When LiCr3O8 (Pnnm) (uniaxially strained by +2% along [001]) is calculated with vdW-DF-cx (remark: not the ground state), the calculated band gap is 0.67 eV.
When Ca3Zn2CdS3Se3 (P31m) is calculated with r²SCAN, the density is 3.458 g/cm³, the mean distance to the nearest neighbour is 2.494 Å, the lattice constant a is 7.492 Å, the lattice constant c is 6.880 Å and the mean distance from the Ca site to its 4 nearest neighbours is 2.704 Å.
When CrTe (P63/mmc) is measured, the ordered moment is 2.45 μB (NiAs type, for Cr). When NiAs-type CrTe (P63/mmc) is calculated with HSE06 (remark: not the ground state), the largest spin moment on one atom is 3.777 μB.
We ran MACE-MPA-0 (machine-learned potential) on ScGe2SbTe5 (P3m1) (remark: doubtful: it includes the strain energy of another functional's geometry) and found that its formation energy is -0.42 eV per atom.
When ordered Sn0.125Si0.875 (P-43m) (+1% equibiaxial strain in (001), other strain components zero) is calculated with PBE, the energy relative to the unstrained cell is 2.413 meV/atom and the mean in-plane stress, positive in tension is 1.767 GPa.
We ran LAK on GaSbBN3 (P3m1) (remark: doubtful) and found that its density of states within about 0.4 eV of the Fermi level is 0.224 states/eV per atom.
We ran PBE on a free-standing 2D crystal of SnSe2 and found that its lowest optical phonon at the zone centre (negative if imaginary) is 104.1 cm⁻¹.
We ran LDA on CsBa2PI2 (P-6m2) (remark: doubtful) and found that its hole mass (harmonic mean over directions) is 1.903 m_e.